Simulation summary

antiperovskite Ce₃AlN
functional: r²SCAN
calculated density: 6.46 g/cc
E_coh per atom: 4.94 eV atom⁻¹
DOS(E_F): 1.154 per eV per atom

CuIn₅S₈ thiospinel
functional: r2SCAN+rVV10
calculated density: 4.87 g/cc
decomposition energy (negative if stable): -15 meV atom⁻¹
E_coh per atom: 3.75 eV atom⁻¹
observed: Cu0.5In2.5S4 (alloy, spinel, Fd-3m): density 4.85 g/cm³ (X-ray density)

Th5AsP3 [Cm]
functional: HSE06
calculated density: 8.94 g/cc
decomposition energy (negative if stable): 79 meV atom⁻¹

PdZrF8 [Cm]
functional: r2SCAN+rVV10
calculated density: 4.79 g/cc
decomposition energy (negative if stable): 40 meV atom⁻¹
E_coh per atom: 4.45 eV atom⁻¹
DOS(E_F): 0.12 per eV per atom

BaTi₂Se₅ [#164]
functional: r²SCAN
calculated density: 5.21 g/cc
decomposition energy (negative if stable): 46 meV atom⁻¹
E_coh per atom: 4.55 eV atom⁻¹
DOS(E_F): 0.14 per eV per atom

Nb₂Cu₂Be₁₅ [#166]
functional: r²SCAN
calculated density: 4.24 g/cc
decomposition energy (negative if stable): 1 meV atom⁻¹
E_coh per atom: 4.30 eV atom⁻¹
DOS(E_F): 0.21 per eV per atom

Ag₃PtSbTe₄ [#14], treated as non-magnetic
functional: r2SCAN+rVV10
calculated density: 8.48 g/cc
E_coh per atom: 3.31 eV atom⁻¹
DOS(E_F): 0.193 per eV per atom

TaRh₃Si [#12]
functional: r²SCAN
calculated density: 12.26 g/cc
decomposition energy (negative if stable): 26 meV atom⁻¹
E_coh per atom: 6.53 eV atom⁻¹
DOS(E_F): 0.48 per eV per atom

Ga₂MoO₆ [#14]
functional: r²SCAN
calculated density: 5.45 g/cc
decomposition energy (negative if stable): 13 meV atom⁻¹
E_coh per atom: 5.22 eV atom⁻¹

Bi₂CdS₄ [#12], treated as non-magnetic
functional: r2SCAN+rVV10
calculated density: 6.41 g/cc
E_coh per atom: 3.23 eV atom⁻¹

Sc₃VC₄ [#71]
functional: r²SCAN
calculated density: 4.16 g/cc
decomposition energy (negative if stable): 54 meV atom⁻¹
DOS(E_F): 0.33 per eV per atom

Al4Ge3SiSe4 [Pm]
functional: r2SCAN+rVV10
calculated density: 3.87 g/cc
decomposition energy (negative if stable): 12 meV atom⁻¹
E_coh per atom: 4.14 eV atom⁻¹

CaZr₃P₄ [#166]
functional: r²SCAN
calculated density: 4.59 g/cc
decomposition energy (negative if stable): 8 meV atom⁻¹
E_coh per atom: 5.60 eV atom⁻¹
DOS(E_F): 0.29 per eV per atom

BaTaAg [Pmma]
functional: r²SCAN
calculated density: 7.85 g/cc
decomposition energy (negative if stable): 96 meV atom⁻¹
E_coh per atom: 4.37 eV atom⁻¹
DOS(E_F): 0.94 per eV per atom

PtSnO [#4]
functional: r2SCAN+rVV10
calculated density: 12.12 g/cc
decomposition energy (negative if stable): 90 meV atom⁻¹
E_coh per atom: 5.27 eV atom⁻¹
DOS(E_F): 0.15 per eV per atom

MnB₃ [#12]
functional: r²SCAN
calculated density: 4.89 g/cc
decomposition energy (negative if stable): 35 meV atom⁻¹
E_coh per atom: 5.69 eV atom⁻¹
DOS(E_F): 0.18 per eV per atom

Ba₄CoS₅ [#129]
functional: r²SCAN
calculated density: 4.37 g/cc
decomposition energy (negative if stable): 26 meV atom⁻¹
E_coh per atom: 4.78 eV atom⁻¹
DOS(E_F): 0.09 per eV per atom

GaP3N6 [C2/c]
functional: r2SCAN+rVV10
calculated density: 3.87 g/cc
E_coh per atom: 4.83 eV atom⁻¹

MoSeS [P-3m1]
functional: r2SCAN+rVV10
calculated density: 5.87 g/cc
decomposition energy (negative if stable): 16 meV atom⁻¹
E_coh per atom: 4.78 eV atom⁻¹

MnFe [#129]
functional: r²SCAN
calculated density: 7.14 g/cc
decomposition energy (negative if stable): 29 meV atom⁻¹
E_coh per atom: 3.92 eV atom⁻¹
DOS(E_F): 0.76 per eV per atom

NaHgAs [#216]
functional: r2SCAN+rVV10
calculated density: 7.12 g/cc
decomposition energy (negative if stable): 38 meV atom⁻¹
E_coh per atom: 1.95 eV atom⁻¹
DOS(E_F): 0.01 per eV per atom

CrB-type YGe [#63]
functional: r²SCAN
calculated density: 5.90 g/cc
E_coh per atom: 4.98 eV atom⁻¹
DOS(E_F): 0.444 per eV per atom

Ta₂₄Os₅Au₃ [#123]
functional: r²SCAN
calculated density: 17.93 g/cc
decomposition energy (negative if stable): 158 meV atom⁻¹
E_coh per atom: 7.69 eV atom⁻¹
DOS(E_F): 0.71 per eV per atom

Ti6CrTe [Pm-3]
functional: r²SCAN
calculated density: 5.63 g/cc
decomposition energy (negative if stable): 72 meV atom⁻¹
E_coh per atom: 4.38 eV atom⁻¹
DOS(E_F): 1.00 per eV per atom

SmTc₂Si₂ [#139]
functional: r²SCAN
calculated density: 7.65 g/cc
decomposition energy (negative if stable): 33 meV atom⁻¹
DOS(E_F): 0.86 per eV per atom

CuNOF₄ [#9]
functional: r2SCAN+U
calculated density: 3.41 g/cc
decomposition energy (negative if stable): -9 meV atom⁻¹

NiGe₂O₅ [#2]
functional: r2SCAN+U
calculated density: 5.60 g/cc
decomposition energy (negative if stable): 61 meV atom⁻¹

ScGaTe₂Se [#147]
functional: r2SCAN+rVV10
calculated density: 5.21 g/cc
decomposition energy (negative if stable): 56 meV atom⁻¹
E_coh per atom: 4.03 eV atom⁻¹

ScMn4Si2 [P42/mnm]
functional: r²SCAN
calculated density: 5.22 g/cc
decomposition energy (negative if stable): 34 meV atom⁻¹
E_coh per atom: 4.17 eV atom⁻¹
DOS(E_F): 0.60 per eV per atom

WZn3As4 [P1]
functional: r2SCAN+rVV10
calculated density: 7.65 g/cc
decomposition energy (negative if stable): 107 meV atom⁻¹
E_coh per atom: 3.28 eV atom⁻¹
DOS(E_F): 0.18 per eV per atom

Ni₃Cu₃Te [#194]
functional: r²SCAN
calculated density: 9.10 g/cc
decomposition energy (negative if stable): 238 meV atom⁻¹
E_coh per atom: 3.81 eV atom⁻¹
DOS(E_F): 0.62 per eV per atom

Si₃B₄ [#1]
functional: r²SCAN
calculated density: 2.36 g/cc
decomposition energy (negative if stable): 66 meV atom⁻¹
E_coh per atom: 5.50 eV atom⁻¹
DOS(E_F): 0.13 per eV per atom